MnPt2Ni9, (0001) film, t_film ≈ 12 Å, surface ∥ parent {111}_cubic, outermost Ni → Co; DFT-HSE06; work function Φ: 4.85 eV
ordered Mg0.75Zn0.25Au in P4/mmm, (110) facet, thickness t = 11.5 Å; vdW-DF2 (remark: doubtful: it includes the strain energy of another functional's geometry); E_surf: 0.47 J m⁻²
Fe2Pt2PdNi in Cm, (010) facet, thickness t = 7.6 Å; HSE12; net spin moment: 1.47 μB/atom
wurtzite-stannite copper zinc germanium sulfide, Br dopant on a S site (Br_S) (site 2 of 3), 1 out of 16; r²SCAN+D3(BJ); substitution energy E_sub: 1.26 eV
TaTiCoRu5 in Pm; DFT-r2SCAN; average distance between Co and its 12 nearest neighbours: 2.682 Å; average distance between Ru and its 12 nearest neighbours: 2.702 Å
Hf3TiNbN5 in R3m; AM05 (remark: doubtful); near-Fermi-level density of states (DOS, window half-width ≈ 0.4 eV): 0.369 states/eV per atom
TiAuIn2 in P4/mmm, Pb dopant on an In site (Pb_In), 1 out of 16; SOGGA (remark: doubtful: it includes the strain energy of another functional's geometry); substitution energy E_sub: 0.69 eV
Sc5Ga2Te in Fmmm; AM05; near-Fermi-level density of states (DOS, window half-width ≈ 0.4 eV): 1.230 states/eV per atom
ordered Mg0.8Zn0.2Se in I-4m2, (100) facet, thickness t = 4.1 Å; DFT-PBEsol; electron affinity χ: 3.47 eV
La3Au2As4, (010) film, thickness ≈ 8 Å, indices referred to the ordered cell, Bi substituted for the outermost As; DFT-PBEsol; calculated band gap: 0.00 eV
Ta5V2C7 in R-3m, P dopant on a C site (P_C) (site 4 of 4), 4.76% P doping; r²SCAN+SOC; near-Fermi-level density of states (DOS, window half-width ≈ 0.4 eV): 0.368 states/eV per atom
chalcopyrite CuBSe2, Cr dopant on a Cu site (Cr_Cu), 1 out of 8; DFT-r2SCAN; net spin magnetic moment per cell: 5.002 Bohr magnetons; maximum site-projected spin moment: 4.103 Bohr magnetons